DFT results

## SiN(CH3)2 adsorbed on the Si-terminated NiSi2(111) surface
optB88-vdW//rev-vdW-DF2 results
remark: the same calculation in rev-vdW-DF2 missed its lab check
ΔEf [CH4(g)/NH3(g)/SiH4(g)/H2(g) reference]: 0.86 eV

## (CH3)3CN on Si-terminated tetragonal MoSi2(112) with 16.9 preadsorbed Si atoms/nm², slab area 1.24 × 10⁻¹⁴ cm² per cell
r2SCAN+rVV10//rev-vdW-DF2 results
remark: the same calculation in rev-vdW-DF2 missed its lab check on clean surfaces; the surface itself rearranges; the layer rearranges into a lower form than its reference
reaction energy to form it from the gases CH4, NH3 and H2: 1.56 eV
adsorption energy relative to that on the clean surface (positive = destabilized): -0.50 eV

## N_O in amorphous In-Ga-Zn-O (In:Ga:Zn = 2:1:3), at an O site with original bond lengths of 1.85 and 2.10 Å (Zn–O) and 2.15 Å (In–O), EF at the CBM, relative to ½N2 and ½O2
HISS results
remark: a learned potential made the glass; not checked against measurements, and a related check on crystals missed; a single hole may be bound too weakly; one site in one model
formation energy in charge state 0: 4.67 eV

## NH2NH/Ir(111)
rev-vdW-DF2 results
remark: this method missed its lab check
formation energy relative to NH3(g) and H2(g): 0.34 eV